DFT results

compound, space group, system, measured, functional, result
Rh, Fm-3m, -, "plasma energy = 5.19 eV (from infrared Drude fit, optical)", r2SCAN, "r2SCAN square-wire resistivity ρ (w = 8 nm, T = 300 K, any SOC correction included) 9.4 μΩ cm; electron momentum relaxation time at 300 K (Drude model) 10.0 fs; phonon-limited resistivity at 77 K from the Ziman formula (r2SCAN, including any spin-orbit correction) 0.56 μΩ cm; ħω_p (r²SCAN) 10.32 eV; temperature coefficient of the phonon-limited resistivity at 300 K (r2SCAN, with any spin-orbit correction) 0.372 % per K; resistivity along the most resistive direction divided by that along the least resistive (r²SCAN, any spin-orbit correction included) 1.00"
Zr2CN, R-3m, -, -, r2SCAN, "r2SCAN square-wire resistivity ρ (w = 8 nm, T = 300 K, any SOC correction included) 26.9 μΩ cm; r2SCAN Drude scattering time τ of electrons at 300 K, including any SOC correction 8.9 fs; phonon-limited resistivity at 77 K from the Ziman formula (r2SCAN, including any spin-orbit correction) 0.80 μΩ cm; plasma frequency (r2SCAN, with any SOC correction) 6.55 eV; temperature coefficient of the phonon-limited resistivity at 300 K (r2SCAN, with any spin-orbit correction) 0.475 % per K; resistivity anisotropy ρ_max/ρ_min 1.04"
Ti4NbN4, C2/m, spin-orbit: if heavy, -, r2SCAN, "r2SCAN square-wire resistivity ρ (w = 8 nm, T = 300 K, any SOC correction included) 60.9 μΩ cm"
SrAl3Si, I4mm, -, -, r2SCAN, "r2SCAN square-wire resistivity ρ (w = 8 nm, T = 300 K, any SOC correction included) 26.1 μΩ cm; r2SCAN Drude scattering time τ of electrons at 300 K, including any SOC correction 8.8 fs; phonon-limited resistivity at 77 K from the Ziman formula (r2SCAN, including any spin-orbit correction) 3.02 μΩ cm; plasma frequency (r2SCAN, with any SOC correction) 5.16 eV; temperature coefficient of the phonon-limited resistivity at 300 K 0.375 % per K; resistivity along the most resistive direction divided by that along the least resistive (r²SCAN, any spin-orbit correction included) 3.76"
Ti3Nb2Mo, P21/m, -, -, r2SCAN, "r2SCAN square-wire resistivity ρ (w = 8 nm, T = 300 K, any SOC correction included) 62.7 μΩ cm; r2SCAN Drude scattering time τ of electrons at 300 K, including any SOC correction 5.2 fs; phonon-limited resistivity at 77 K from the Ziman formula (r2SCAN, including any spin-orbit correction) 11.41 μΩ cm; ħω_p (r²SCAN) 3.59 eV; temperature coefficient of the phonon-limited resistivity at 300 K (r2SCAN, with any spin-orbit correction) 0.361 % per K; resistivity along the most resistive direction divided by that along the least resistive (r²SCAN, any spin-orbit correction included) 1.75"
ZrTi3N4, Pm-3m, -, -, r2SCAN, "r2SCAN square-wire resistivity ρ (w = 8 nm, T = 300 K, any SOC correction included) 27.5 μΩ cm; r2SCAN Drude scattering time τ of electrons at 300 K, including any SOC correction 3.8 fs; phonon-limited resistivity at 77 K from the Ziman formula (r2SCAN, including any spin-orbit correction) 2.31 μΩ cm; plasma frequency (r2SCAN, with any SOC correction) 7.57 eV; temperature coefficient of the phonon-limited resistivity at 300 K (r2SCAN, with any spin-orbit correction) 0.409 % per K; resistivity along the most resistive direction divided by that along the least resistive (r²SCAN, any spin-orbit correction included) 1.00"
Ca2InN, Cmcm, -, -, r2SCAN, "r2SCAN square-wire resistivity ρ (w = 8 nm, T = 300 K, any SOC correction included) 81.3 μΩ cm; electron momentum relaxation time at 300 K (Drude model) 5.9 fs; phonon-limited resistivity at 77 K from the Ziman formula (r2SCAN, including any spin-orbit correction) 23.36 μΩ cm; ħω_p (r²SCAN) 2.84 eV; temperature coefficient of the phonon-limited resistivity at 300 K (r2SCAN, with any spin-orbit correction) 0.344 % per K; resistivity along the most resistive direction divided by that along the least resistive (r²SCAN, any spin-orbit correction included) 45.63"
BaCuGa, P63/mmc, spin-orbit: if heavy, -, r2SCAN, "r2SCAN square-wire resistivity ρ (w = 8 nm, T = 300 K, any SOC correction included) 48.9 μΩ cm"
Sc2InO, Cmcm, -, -, r2SCAN, "r2SCAN square-wire resistivity ρ (w = 8 nm, T = 300 K, any SOC correction included) 39.2 μΩ cm; r2SCAN Drude scattering time τ of electrons at 300 K, including any SOC correction 13.7 fs; phonon-limited resistivity at 77 K from the Ziman formula (r2SCAN, including any spin-orbit correction) 6.45 μΩ cm; plasma frequency (r2SCAN, with any SOC correction) 2.79 eV; temperature coefficient of the phonon-limited resistivity at 300 K 0.384 % per K; resistivity along the most resistive direction divided by that along the least resistive (r²SCAN, any spin-orbit correction included) 4.48"
Ti3CuO, Cmcm, -, -, r2SCAN, "r2SCAN square-wire resistivity ρ (w = 8 nm, T = 300 K, any SOC correction included) 53.2 μΩ cm; r2SCAN Drude scattering time τ of electrons at 300 K, including any SOC correction 6.7 fs; phonon-limited resistivity at 77 K from the Ziman formula (r2SCAN, including any spin-orbit correction) 13.38 μΩ cm; plasma frequency (r2SCAN, with any SOC correction) 2.86 eV; temperature coefficient of the phonon-limited resistivity at 300 K (r2SCAN, with any spin-orbit correction) 0.373 % per K; resistivity along the most resistive direction divided by that along the least resistive (r²SCAN, any spin-orbit correction included) 4.68"
Ca2ZnSi, Amm2, spin-orbit: if heavy, -, r2SCAN, "r2SCAN square-wire resistivity ρ (w = 8 nm, T = 300 K, any SOC correction included) 45.3 μΩ cm"
V3B4, Immm, -, -, r2SCAN, "r2SCAN square-wire resistivity ρ (w = 8 nm, T = 300 K, any SOC correction included) 18.4 μΩ cm; r2SCAN Drude scattering time τ of electrons at 300 K, including any SOC correction 19.4 fs; phonon-limited resistivity at 77 K from the Ziman formula (r2SCAN, including any spin-orbit correction) 0.37 μΩ cm; plasma frequency (r2SCAN, with any SOC correction) 4.97 eV; temperature coefficient of the phonon-limited resistivity at 300 K (r2SCAN, with any spin-orbit correction) 0.493 % per K; resistivity anisotropy ρ_max/ρ_min 1.31"
Ti3GaC, Cmcm, spin-orbit: if heavy, -, r2SCAN, "r2SCAN square-wire resistivity ρ (w = 8 nm, T = 300 K, any SOC correction included) 21.4 μΩ cm"
YPd5Al2, I4/mmm, -, -, r2SCAN, "r2SCAN square-wire resistivity ρ (w = 8 nm, T = 300 K, any SOC correction included) 21.8 μΩ cm; electron momentum relaxation time at 300 K (Drude model) 32.0 fs; phonon-limited resistivity at 77 K from the Ziman formula (r2SCAN, including any spin-orbit correction) 1.47 μΩ cm; ħω_p (r²SCAN) 4.07 eV; temperature coefficient of the phonon-limited resistivity at 300 K (r2SCAN, with any spin-orbit correction) 0.366 % per K; resistivity along the most resistive direction divided by that along the least resistive (r²SCAN, any spin-orbit correction included) 1.69"
ScMg2Cu, I4/mmm, spin-orbit: if heavy, -, r2SCAN, "r2SCAN square-wire resistivity ρ (w = 8 nm, T = 300 K, any SOC correction included) 31.8 μΩ cm"
Sr2Al7Ge, P4mm, -, -, r2SCAN, "r2SCAN square-wire resistivity ρ (w = 8 nm, T = 300 K, any SOC correction included) 32.4 μΩ cm; r2SCAN Drude scattering time τ of electrons at 300 K, including any SOC correction 8.5 fs; phonon-limited resistivity at 77 K from the Ziman formula (r2SCAN, including any spin-orbit correction) 4.35 μΩ cm; plasma frequency (r2SCAN, with any SOC correction) 4.67 eV; temperature coefficient of the phonon-limited resistivity at 300 K (r2SCAN, with any spin-orbit correction) 0.366 % per K; resistivity along the most resistive direction divided by that along the least resistive (r²SCAN, any spin-orbit correction included) 6.24"